non-crystalline Ga-Zn oxide of metal composition Ga:Zn = 1:2, O atom (bonded to 1 Ga and 3 Zn; 3.44 Å from the defect) at interstitial H (charge -1; as a hydroxyl; nearest metals Zn at 2.4 Å, Zn at 2.4 Å, Ga at 2.5 Å, Zn at 2.9 Å and Zn at 3.1 Å) | LAK on r2SCAN geometries (remark: such values missed their lab check; a learned potential made the glass; metals trap two of the electrons, and in HSE06 such forms are almost never as stable as charge +1; includes a lasting rearrangement of the glass; the sign means little, as η is near 1) | quadrupole coupling C_Q of ¹⁷O -2.49 MHz
Ru(0001)-(2×2)-O (hcp hollow, 1/4 ML), band of the symmetric Ru-O stretch of O bonded to three Ru (4 modes per cell), simulation cell of 1.0 nm² | r2SCAN+rVV10 (remark: such values missed their lab check in r2SCAN+rVV10) | harmonic wavenumber of the band's lowest mode 520 cm-1 | harmonic wavenumber of the band's highest mode 539 cm-1
beta-Si3N4, pair made of a Hf-on-Si substitution and an O interstitial, charge -1, spin 1/2, about C1 symmetry, nucleus: Si with 4 N at 1.70 to 1.74 Å, 2.98 Å from the atom with the most spin | HSE06 (remark: this charge is never the stable one) | net spin on the atom (in its Voronoi cell) 0.008 electrons | net s spin on the atom (in its PAW sphere) -0.002 electrons | net p spin on the atom (in its PAW sphere) -0.002 electrons | net d spin on the atom (in its PAW sphere) 0.007 electrons
clean (010) face of orthorhombic NiSi (Pnma, shortest axis b), I atom (in HfI2; bonded to Hf, and to Ni of the surface; one of 2 alike) of reacted HfI4 (split into HfI2 (on Ni and Si), I (on Ni) and I (on Si)), adsorbate coverage of 0.89 per nm² | PBEsol ΔSCF on r2SCAN+rVV10 geometries (remark: not checked against measurements; the thin slab distorts; the surface is metastable, as it has a lower form; other products may be lower) | core-level I 3d5/2 binding-energy shift (relative to I bonded to Hf in gaseous HfI4, after adding the adsorbate-free surface's work function) -2.18 eV
cubic In2O3, pair made of a N-on-O substitution and a H interstitial, net spin moment: 1 μB for charge +1, 0 μB for charge 0, metastable defect configuration for charge 0 | HISS (remark: one charge is never the lowest (negative U)) | mass-weighted displacement ΔQ between the charge states (+1/0) 3.01 amu^½ Å | largest displacement of an atom between the charge states (+1/0) 0.27 Å
the gas-phase ion-pair formation e⁻ + GeCl2(OiPr) → GeCl(OiPr)⁺ + Cl⁻ + e⁻ | CCSD(T)//ωB97X-D3(BJ) (remark: not checked against measurements) | thermochemical threshold energy at 0 K 7.74 eV
non-crystalline In-Ga oxide of metal composition In:Ga = 3:1, In atom (neighbours O at 2.04, 2.05, 2.14 and 2.31 Å; nearest metal Ga at 3.09 Å; 2.71 Å from the defect) at an O vacancy (charge +2; the missing O was bonded to 2 In and 1 Ga; nearest metals Ga at 2.1 Å, In at 2.5 Å, In at 2.7 Å, In at 3.1 Å and In at 3.2 Å) | r²SCAN (remark: such values missed their lab check, which had only other elements; a learned potential made the glass) | quadrupole coupling C_Q of ¹¹⁵In 458 MHz | field-gradient asymmetry η 0.62
a-Si2N2O (1.7 NH2 nm⁻², 3.4 OH nm⁻², 3.4 NH nm⁻²), etch step (*N)(*O)2Si(NH2) + HF(g) + HF(g) → (*N)(*O)SiF(NH2) + *OH + HF(g) (HF breaking the Si-O back bond, with a second HF as the proton's relay), central Si with r(Si–O) = 1.63, 1.64 Å and r(Si–N) = 1.71, 1.72 Å before reaction, scissile bond 1.63 Å, A_cell = 1.18 nm² | RPBE//r2SCAN+rVV10 (remark: not checked against measurements; one patch of a glass that a learned potential made; one site of one small amorphous model; the surface is metastable, as it has a lower form) | co-adsorption energy of both molecules before reaction (negative if bound) -1.01 eV | reaction energy (from the separated reactants to the separated products, at the best site found) -0.09 eV
4H-SiC (space group P63mc), B on C's site next to a vacancy of Si, on the hexagonal site of Si and the quasi-cubic site of C, net spin 1 μB at charge +2 and 0 μB at charge +1, in a metastable form at charge +1 | HSE06 (remark: it has rearranged away from the named sites; a lower state was found; one charge is never the lowest (negative U); the same atoms are lower as another defect; such energies were too low in their lab check) | vertical emission energy if radiative (electron capture at charge +2) 1.46 eV | vertical photoionization energy (electron release from charge +1) 2.12 eV | vertical emission energy if radiative (hole capture at charge +1) 1.02 eV | vertical photoionization energy (hole release from charge +2) 1.68 eV
a-InGaZnO (In:Ga:Zn = 1:2:1), O atom (bonded to 1 In and 2 Ga; 3.82 Å from the defect) at an O vacancy holding one H (charge -1; as H on metal; the missing O was bonded to 1 In, 1 Ga and 1 Zn; nearest metals Zn at 1.7 Å, Ga at 1.9 Å, In at 2.6 Å, Ga at 3.0 Å and Ga at 3.4 Å) | HSE06 on r2SCAN geometries (remark: such values missed their lab check; a learned potential made the glass; it may ionize in a larger cell; metals trap two of the electrons, and in HSE06 such forms are almost never as stable as charge +1) | quadrupole coupling C_Q of ¹⁷O 5.95 MHz
(111) surface of TiN with a full NH overlayer where the next nitrogen layer would lie, C atom (in C6H18N3Ti; bonded to 2 H, N and C; one of 2 alike) of the adsorbed product of the step N-Ti(NEtMe)3* + NH3 → N-Ti(NH2)(NEtMe)2* + HNEtMe (earlier: Ti(NEtMe)4 binds at N-H and loses NEtMe as HNEtMe), adsorbate coverage of 1.08 per nm² | r2SCAN ΔSCF on r2SCAN+rVV10 geometries (remark: not checked against measurements; an idealized termination; the product may have lower forms) | initial-state part of the C 1s shift (relative to C bonded to 2 H, N and C in gaseous Ti(NEtMe)4, after adding the adsorbate-free surface's work function) -0.87 eV
aqueous Si-N bond scission in Si(NH2)(OH)2-NH2 (a cluster representing silicon nitride) by H3PO4 in the presence of H3O⁺, 3 additional explicit water molecules, 1 M preassociated etchant, associative pathway | PBE0-D3(BJ)/SMD//B3LYP-D4 (remark: this method missed its lab check; the change with temperature is unreliable; ωB97M-V's Si-N barriers are far below those from measured etch rates) | log10 of the Eyring rate per bond in s⁻¹ (80 °C, 1 mol/L of preassociated etchant) 8.0 | log10 of the Eyring rate per bond in s⁻¹ (160 °C, 1 mol/L of preassociated etchant) 9.2
the reaction Si2H6* → 2 SiH3* on Rh(211) precovered with 1.7 hfac per nm², 1.78 nm² cell, hfac: hexafluoroacetylacetonate | optB88-vdW//rev-vdW-DF2 (remark: not checked against measurements; an adsorbed state may be short-lived; only a state on top of the layer, and a chemisorbed one may have been missed; it may split as it lands; the layer has a lower arrangement that the search missed; the search may have missed a lower arrangement of the layer) | reaction energy (each species adsorbed separately) -4.19 eV
intermediate of the gas-phase reaction Ru(C2H5)Cp(CO)2 + HOSiH2OSiH2OH → Ru(OSiH2OSiH2OH)Cp(CO)2 + C2H6, singlet, whose only reacting bonds are the old Ru-C and the old H-O and the new H-C; path: proton relay through the neighboring OH; second reactant: a molecular model of a pair of neighbouring silanols; surface modeled: silica | r2SCAN-D4//ωB97X-D3(BJ) (remark: not checked against measurements) | enthalpy at 298 K relative to the separated reactants 121.4 kJ/mol
amorphous In-Ga-Zn oxide (In:Ga:Zn = 1:3:6), O atom (bonded to 1 In, 2 Ga and 1 Zn at 1.84 to 2.40 Å), defect-free, quenched sample 8 | r2SCAN with semicore states (remark: such values missed their lab check; a learned potential made the glass; the sign means little, as η is near 1) | quadrupole coupling C_Q of ¹⁷O -4.03 MHz
inverse spinel Zn2SnO4 (space group P4122), Ba-on-Sn substitution | HSE06 | emission width at 300 K (hole capture at charge -2) 0.51 eV
HfN(110)/Pca2_1-Hf0.5Zr0.5O2(001)/HfN(110) heterostructure under short-circuit boundary conditions, cation-ordered monodomain film of 8 cation layers, rocksalt HfN electrodes strained to the film lattice, sharp interfaces, P relative to cubic fluorite | RPBE on r2SCAN+rVV10 geometries (remark: the same calculation in HSE06 missed its lab check; the electrode is strained by up to 5.1%; a band edge may be pinned at the Fermi level; electrons in the film probably pin an interface's barrier) | electron barrier (interface that the polarization points away from) 0.71 eV | electron barrier (interface that the polarization points toward) 0.21 eV | hole barrier (interface that the polarization points away from) 3.41 eV | hole barrier (interface that the polarization points toward) 3.91 eV
Cu (space group Fm-3m), Al-Co pair (Al on Cu's site and Co on Cu's site), 108-site supercell | RPBE on rescaled r2SCAN geometries (remark: the same calculation in r2SCAN missed its lab check on indium's pairs in Cu and Ag) | binding energy (of the most stable configuration found, positive if they attract) 0.121 eV
rutile SnO2 (space group P42/mnm), Cd on Sn's site, charge +1, spin 3/2, about C1 symmetry, nucleus: Sn with 6 O at 2.06 to 2.07 Å, 3.92 Å from the atom with the most spin, mean of 2 alike | r2SCAN on HSE06 geometries | net spin on the atom (in its Voronoi cell) -0.002 electrons
pyridine adsorbed on bare rutile GeO2(110), molecular adsorption, coverage 0.93 nm⁻² | r2SCAN+rVV10 | shortest bond from adsorbate N to surface Ge 2.08 Å | largest change in C-N bond length on adsorption 0.011 Å
non-crystalline Ga-Zn oxide of metal composition Ga:Zn = 5:1, Ga atom (bonded to 4 O; 3.31 Å from the defect) at an O vacancy with one H 2.2 Å away (charge -1; as H on metal; the missing O was bonded to 2 Ga and 1 Zn; the metals nearest to the vacant site are Ga at 1.6 Å, Ga at 1.7 Å, Zn at 2.4 Å, Ga at 3.0 Å and Ga at 3.1 Å) | LAK on r2SCAN geometries (remark: such values missed their lab check; a learned potential made the glass; metals trap two of the electrons) | quadrupole coupling C_Q of ⁷¹Ga 18.3 MHz
vapor-phase ligand metathesis of GaHF2 with SiH4 giving GaH2F and SiH3F | CCSD(T)//ωB97X-D3(BJ) (remark: not checked against measurements) | reaction enthalpy at 298 K -36.1 kJ/mol
InGaZnO4 quenched into the amorphous state at 3 K ps⁻¹, O atom (bonded to 1 In, 1 Ga and 2 Zn at 1.86 to 2.18 Å), pristine, quenched model 6 | r2SCAN with semicore states (remark: such values missed their lab check; a learned potential made the glass; the sign means little, as η is near 1) | quadrupole coupling C_Q of ¹⁷O -3.44 MHz
the reaction cyclo[C(CO)CCHCHCH]* → cyclo[CCCHCHCH]* + CO* on Pt(111) | RPBE//rev-vdW-DF2 | activation barrier from the adsorbed reactant 0.91 eV
gaseous Ga(NMe2)3, name: tris(dimethylamido)gallium | G0W0@ωB97X-D3(BJ)//ωB97X-D3(BJ) (remark: not checked against measurements) | binding energy of occupied level 14 (counted from the highest, with levels of like energy grouped) 22.7 eV | binding energy of occupied level 15 (counted from the highest, with levels of like energy grouped) 25.2 eV | binding energy of occupied level 16 (counted from the highest, with levels of like energy grouped) 25.4 eV | binding energy of occupied level 17 (counted from the highest, with levels of like energy grouped) 27.3 eV
a-InGaZnO (In:Ga:Zn = 1:1:2), Ga atom (bonded to 4 O at 1.82 to 1.86 Å) (the 3rd highest in coupling of 3 such), pristine, quenched model 7 | r2SCAN with semicore states (remark: such values missed their lab check; a learned potential made the glass) | quadrupole coupling C_Q of ⁷¹Ga -15.5 MHz
IrO2 (space group P42/mnm), vacancy-assisted Pt migration, substitutional on the Ir site, paired with V_Ir | r²SCAN (remark: this method missed its lab check; a structure wasn't relaxed in its final electronic state) | activation energy of diffusion at a fixed vacancy concentration 4.82 eV
regular Si-Si bond with added 2 F near the interface of SiO2 on relaxed Si0.5Ge0.5(001), 0.7 angstroms inside the Si0.5Ge0.5 from interface 2 | TASK (remark: one site in one model; shallow levels aren't counted) | stable charge across the gap of Si0.5Ge0.5 0.00 e
MgO (space group Fm-3m), vanadium (V, which isn't a vacancy) on Mg's site, net spin 0 μB at charge +3 and 1 μB at charge +2 | HISS (remark: this method missed its lab check) | transition level above valence band (+3/+2) 0.45 eV | transition level below conduction band (+3/+2) 7.36 eV
non-crystalline In-Zn oxide of metal composition In:Zn = 1:5, Zn atom (bonded to 4 O; 3.44 Å from the defect) at an O vacancy holding one H (charge +1; as H on metal; the missing O was bonded to 1 In and 3 Zn; nearest metals Zn at 2.1 Å, Zn at 2.2 Å, Zn at 2.4 Å, In at 2.4 Å and Zn at 3.1 Å) | HSE06 on r2SCAN geometries (remark: such values missed their lab check; a learned potential made the glass) | quadrupole coupling C_Q of ⁶⁷Zn 29.9 MHz
water-induced Si–O bond scission in aqueous Si(OSiH3)F2-OSiH3 (a molecular model of SiO2), etchant at 1 mol/L, no additional explicit waters, direct adduct-free path | B3LYP-D4/C-PCM (remark: this method missed its lab check) | Gibbs energy rise at 25 °C (between the two points that set ωB97M-V's barrier) 136.7 kJ/mol
Pt2Si (space group I4/mmm), unsupported 0.33-nm-thick nanosheet with (101) faces, made, 3-atomic-layer slab, Pt-terminated on both sides, unrelaxed spacing of 0.82 Å to the subsurface Si layer | r²SCAN (remark: this method missed its lab check on elements' work functions) | work function 5.31 eV